{"compound": "In2Ga4AlSb7", "space_group": "R3m, #160", "method": "optB88-vdW", "formation energy [eV/atom]": -0.14}
{"compound": "ordered GeSe0.75S0.25", "system": "sheet", "method": "MACE-MPA-0 (machine-learned potential)", "remark": "doubtful: it relaxed to a cell whose proportions differ from the given one's by over 8%", "formation energy [eV/atom]": -0.22}
{"compound": "GeO2 (germanium(IV) oxide)", "space_group": "P63/mmc, #194", "measured": "GeO2 (phase not stated): formation enthalpy -536.8 kJ/mol, or -1.855 eV/atom (298 K)", "method": "PBEsol+D3(BJ)", "remark": "doubtful: it includes the strain energy of another functional's geometry", "formation energy [eV/atom]": -1.26}
{"compound": "ordered In0.5Ga0.5S0.5Se0.5", "space_group": "R3m, #160", "system": "sheet, 1L", "method": "PET-OMat-S+D3(BJ) (machine-learned potential)", "formation energy [eV/atom]": -0.51}
{"compound": "In6As5P", "space_group": "Cm, #8", "method": "PBEsol+D3", "remark": "doubtful: it includes the strain energy of another functional's geometry", "formation energy [eV/atom]": -0.18}
{"compound": "MgLiBi", "space_group": "F-43m, #216", "method": "r2SCAN meta-GGA", "formation energy [eV/atom]": -0.32}
{"compound": "YSc2N3", "space_group": "C2/m, #12", "method": "RPBE", "remark": "doubtful: it includes the strain energy of another functional's geometry", "formation energy [eV/atom]": -1.85}
{"compound": "IrSbS", "space_group": "Pmn21, #31", "method": "DFT (PBE)", "remark": "doubtful: it includes the strain energy of another functional's geometry", "formation energy [eV/atom]": -0.41}
{"compound": "Hf3SeS5", "space_group": "P31m", "system": "sheet, 1 layer", "method": "PET-OMAD-S+D3(BJ) (machine-learned potential)", "formation energy [eV/atom]": -1.50}
{"compound": "NbRuCoAl", "space_group": "P4mm", "method": "PET-OMat-S (machine-learned potential)", "formation energy [eV/atom]": -0.42}
{"compound": "AlTaO4 (aluminum orthotantalate)", "space_group": "C2/c, #15", "method": "DFT (PBEsol)", "formation energy [eV/atom]": -2.92}
{"compound": "Ga4TeSe3", "space_group": "P3m1", "method": "PBEsol+D3", "remark": "doubtful: it includes the strain energy of another functional's geometry", "formation energy [eV/atom]": -0.48}